HSE12s gives a rhombohedral Pd$_2$NiGe$_4$(11$\bar{2}$0) slab [R$\bar{3}$m] (9.6 Å thick layer) (remark: doubtful: it includes the strain energy of another functional's geometry) a surface energy of 0.98 J/m2.